Calculated properties

B3LYP-D4/C-PCM with no outer waters run on aqueous [Sb(C6H4O2)(OH)2]⁻, seesaw, singlet, ligand bound by 2 phenolic O; ligand, in any protonation state: catecholate finished: shortest bond length from Sb to the ligand's phenolic O = 2.083 Å, longest bond length from Sb to the ligand's phenolic O = 2.255 Å, shortest Sb–O(hydroxide) distance = 2.043 Å, longest Sb–OH bond length = 2.095 Å